Simulation summary

1. Si0.5Ge0.5(100)-(2×1):H (one H per dimer atom), etch step (*Si)SiH3 + H(g) → *Si• + SiH4(g) (H• breaking the last Si-Si back bond; once the site has reacted with 2 H2), at a site with one Si that starts bonded to H at 1.48, H at 1.49, H at 1.49 and Si at 2.35 Å, whose 2.35 Å bond breaks, 1.22 nm² cell: r2SCAN+rVV10 (remark: this method missed its lab check on barriers; no saddle was found; one random arrangement of the alloy; semilocal DFT tends to lower or remove radicals' barriers) activation barrier with respect to the path's initial configuration 0.00 eV, overall E_a (max. rise from any state to a later one, incl. desorption) 0.25 eV
2. gaseous SiMe3(OAc), name: (acetato)trimethylsilane: ωB97M-V//ωB97X-D3(BJ) (remark: the ion is at best metastable) C 2p weight in the excess-electron MO of the relaxed anion 47 %, O 2p weight in the excess-electron MO of the relaxed anion 28 %, C 2s weight in the excess-electron MO of the relaxed anion 8 %, H 1s weight in the excess-electron MO of the relaxed anion 7 %, contribution from outside the free atoms' occupied shells to the extra electron's orbital in the optimised anion 6 %, RMS radius of the excess-electron orbital in the relaxed anion 1.8 Å
3. alpha-silicon nitride, H in an interstitial position: DD-RSH-CAM (remark: a lower state may be missing; this method missed its lab check) transition level (-/+) above E_v 4.40 eV, transition level (-/+) below E_c 2.85 eV
4. 4H-silicon carbide in #186, complex formed by Si-site P and a vacant Si site, 4H polytype, charge -2, spin 1/2, on the hexagonal site of Si and the quasi-cubic site of Si, about C1 symmetry, nucleus: C with 4 Si at 1.87 to 1.91 Å, 2.93 Å from the atom with the most spin: DD-PBE0 on HSE06 geometries A_iso(¹³C) 15.5 MHz, dipolar ¹³C hyperfine coupling constant T (A∥ = a_iso + 2T) 3.23 MHz, Voronoi atomic spin population ρ 0.030 electrons
5. clean (010)-oriented NiSi surface (Pnma convention, b shorter than a and c), C atom (bonded to 3 H and Al, and to Ni of the surface) of intact adsorbed AlMe2Cl, 0.89 nm⁻² coverage: PBEsol ΔSCF on r2SCAN+rVV10 geometries (remark: not checked against measurements; the thin slab distorts; the surface is metastable, as it has a lower form; at best metastable, as a reacted form is lower) C 1s core-level shift with respect to C bound to 3 H and Al in gaseous dimethylaluminum chloride, after addition of the adsorbate-free surface work function -1.58 eV
6. Ru(0001)-(2×2) with 0.25 ML of O in hcp sites, surface Ru atom (bonded to H and 9 Ru; 1.2 Å below the adsorbate-free surface's top heavy atom) beside reacted AlH3(NMe3) (split into C3H11AlN (on O and Ru) and H (on Ru)), 0.99 nm⁻² coverage: r2SCAN ΔSCF on r2SCAN+rVV10 geometries (remark: its lab check passed, but had no case like this; other products may be lower) Ru 3d5/2 binding energy (referenced to the Fermi level, calibrated to one measured line) 279.49 eV, ΔE_B(Ru 3d5/2) relative to the substrate line -0.51 eV, ΔBE_initial(Ru 3d5/2) vs. substrate peak -0.44 eV, final-state contribution to the Ru 3d5/2 core-level shift relative to the substrate peak -0.07 eV
7. the reaction SiF3CH3* → SiF2CH3* + F* on Si-terminated tetragonal MoSi2(112): RPBE//rev-vdW-DF2 (remark: the reactant is unbound in this method, so this means little) forward activation barrier from the adsorbed reactant 1.32 eV
8. H-terminated Si(110) (one H per surface Si atom), band of the antisymmetric Hf-Cl stretch of Cl bonded to Hf (2 modes per cell) at the reacting site after the step Si-H* + HfCl4 → Si-HfCl3* + HCl, supercell cross-section 1.3 nm²: r2SCAN+rVV10 (remark: the product may have lower forms) avg. bond length (stretching bonds) 2.300 Å, Cartesian IFC between the bonded atoms in the bond direction 16.2 eV/Å²
9. IGZO in #10, N in an interstitial position, no cation disorder, net spin moment per supercell 0 μB in charge state +3 and 1 μB in charge state +2: HSE06 + one-dimensional multiphonon theory (remark: an unsure charge correction; the repulsion is overstated; such values missed their lab check badly, and real capture can be far faster) direct nonradiative multiphonon hole capture cross section at T = 300 K, initial charge state +2 2.3e-22 cm², direct nonradiative multiphonon hole capture cross section at T = 150 K, initial charge state +2 2.9e-24 cm², direct nonradiative multiphonon hole capture cross section at T = 450 K, initial charge state +2 1.8e-21 cm², hole trapping coefficient at 300 K via direct multiphonon emission, trap charge state +2 prior to capture 1.9e-15 cm³/s, E_a(σ_p) near 300 K, q = +2 before capture 0.14 eV
10. hafnium nitride in #225, ruthenium impurity atoms dissolved, chemical potentials bounded by the elemental phases or spontaneous vacancy formation, competing compounds not considered: optB86b-vdW on r2SCAN geometries (remark: not checked against measurements; this route is in doubt) equilibrium E_a for interstitial diffusion from the ground-state site, Hf-rich 5.53 eV, equilibrium E_a for interstitial diffusion from the ground-state site, N-rich 7.07 eV
11. W-substituted InGaZnO4 (R3m, 25% of the In sublattice, 3.1×10²¹ cm⁻³), layered Ga/Zn ordering, periodically repeated neutral impurities, r2SCAN lattice of the pure host crystal, spin-orbit coupling not included: TASK on r2SCAN geometries (remark: not checked against measurements; dopant states pin the Fermi level, so the carrier count is an estimate) calculated mean energy of the majority-spin W d level in the gap (above the valence band edge) 2.92 eV, calculated bottom of the majority-spin W d level in the gap (above the valence band edge) 2.50 eV, calculated top of the majority-spin W d level in the gap (above the valence band edge) 3.19 eV, filling of the majority-spin W d level in the gap 99 %, share on W of the majority-spin W d level in the gap 79 %
12. amorphous In-Zn oxide (In:Zn = 1:3), Zn atom (bonded to 4 O; 3.46 Å from the defect) at interstitial H (charge -1; as a hydroxyl; nearest metals Zn at 2.4 Å, Zn at 2.4 Å, In at 2.5 Å, In at 2.6 Å and Zn at 3.4 Å): HSE06 on r2SCAN geometries (remark: such values missed their lab check; a learned potential made the glass; it may ionize in a larger cell; metals trap two of the electrons, and in HSE06 such forms are almost never as stable as charge +1) electric quadrupole interaction constant C_Q(⁶⁷Zn) 27.8 MHz
13. interstitial O in amorphous In-Ga-Zn-O with an In:Ga:Zn atomic ratio of 1:3:6, at a site where it rests at charge 0 as a peroxide ion, with O bonded to Ga at 1.94 Å, Ga at 1.97 Å, Zn at 2.35 Å, and O bonded to Zn at 2.06 Å, Zn at 2.32 Å, Zn at 2.49 Å: r2SCAN meta-GGA (remark: a learned potential made the glass; not checked against measurements, and a related check on crystals missed; a single hole may be bound too weakly; one site in one model; a lower form of another sort isn't counted; the holes would rather be in the valence band) double acceptor level (2-/-) below E_c 1.42 eV, double acceptor level (2-/-) above E_v -0.23 eV
14. InGaZnO4 (R3m) with Zr on 25% of the Zn sites (3.1×10²¹ cm⁻³), crystal with Ga and Zn in separate layers, periodic array of neutral dopants, at the undoped r2SCAN lattice, no spin-orbit coupling: LAK on r2SCAN geometries (remark: not checked against measurements) ε_F − ε_c for rigid undoped-host bands at matched electron concentration 2.663 eV, rigid-band density of states at the Fermi level of the undoped host at the same electron concentration 5.5e+21 per eV per cm³
15. Al(CH3CH(CH2)CH3)F* decomposition to Al(CH3CH(CH2)CH3)* + F* on the aluminum-terminated (100) surface of RuAl: rev-vdW-DF2 (remark: this method puts whole depositions too far uphill) energy change of the surface reaction, each species adsorbed on its own 0.65 eV
16. adsorption structure of AsH3 on bare, non-hydroxylated m-HfO2(-111), associative (non-dissociative) adsorption at 0.76 nm⁻²: rev-vdW-DF2//r2SCAN+rVV10 (remark: not checked against measurements) E_ad (negative values indicate attraction to the surface) -0.53 eV
17. α-quartz silica in #154, Na in an interstitial position, charge 0, spin 1/2, about C1 symmetry, nucleus: O with 2 Si at 1.60 to 1.76 Å and 1 Na at 2.42 Å, 1.76 Å from the atom with the most spin: DD-PBE0 on HSE06 geometries (remark: this charge is never the stable one) isotropic hyperfine parameter a for ¹⁷O -130 MHz, ¹⁷O anisotropic hfi parameter (A∥ − a)/2 -18.8 MHz, quadrupolar coupling constant χ of oxygen-17 -4.17 MHz, Voronoi atomic spin population ρ 0.132 electrons
18. platinum in #225, unsupported 4.98-nm-thick nanosheet with (111) faces, made, 22 monolayers: PBEsol + non-self-consistent spin-orbit coupling g(E_F), electronic density of states per atom at the Fermi level 1.77 states/(eV atom)
19. atomic I adsorbed on Si-terminated TiSi(210) (axes b < c < a): rev-vdW-DF2 change in zero-point vibrational energy (ZPVE) upon adsorption 0.01 eV, Bader charge on the adsorbate (net) -0.48 e, Δφ on adsorption at 0.97 nm² per adsorbate 0.13 eV, highest harmonic wavenumber of the adsorbate 106 cm^-1
20. Al(CH3)Br* → AlBr* + CH3* on Al/Sc-terminated Al3Sc(111): harmonic transition-state theory on RPBE//rev-vdW-DF2 log₁₀ of the forward rate constant k_f (s⁻¹) at 200 °C -0.6, log₁₀ of the forward rate constant k_f (s⁻¹) at 300 °C 1.6, log₁₀ of the forward rate constant k_f (s⁻¹) at 400 °C 3.1, log10 of the site-normalized backward rate constant in s⁻¹ at unit coverages, 300 °C 5.4
21. a-TiO2 with a surface OH coverage of 4.1 per nm², reaction O-H* + Ru(tmm)(CO)3 → O-Ru(CO)3(tmm·H)* (Ru(tmm)(CO)3 = tricarbonyl(trimethylenemethane)ruthenium) at a full inhibitor layer of (dimethylamino)trimethylsilane (bound by SiMe3(NMe2) + H* → SiC3H9* + C2H7N; 3.4 per nm²), less one molecule per cell,, 1.46 nm² slab cell, gas phase at 10 Pa: transition-state theory on HSE06-D3(BJ)//r2SCAN+rVV10 (remark: not checked against measurements; one patch of a glass that a learned potential made; with estimated vibrations) Arrhenius E_a of the reaction from the adsorbed state at 250 °C 0.74 eV, common logarithm of the forward reaction rate coefficient (per second, from the adsorbed state) at 250 °C 4.2, log10 of the backward rate constant (s⁻¹) at 250 °C 3.4, base-10 logarithm of the per-site forward rate in s⁻¹ at 250 °C, assuming no reverse reaction -3.8
22. Pca21-phase HfO2 doped with 6.25% Gd and 6.25% Sc (cation-site basis) and containing 3.12% compensating O vacancies (O-site basis), fully relaxed at zero stress, one Hf28Gd2Sc2O62 special quasirandom structure, uniform switching path that exchanges the polar and spacer layers: HSE06 on r2SCAN+rVV10 geometries (remark: not checked against measurements) ferroelectric switching barrier 42.7 meV per formula unit
23. gaseous pyrazole: ωB97X-D3(BJ) ZPE correction 1.964 eV
24. the Σ13 (431)[-111] symmetric tilt grain boundary in fluorite NiSi2: r2SCAN meta-GGA largest interstitial void radius, measured to the nearest nucleus 2.35 Å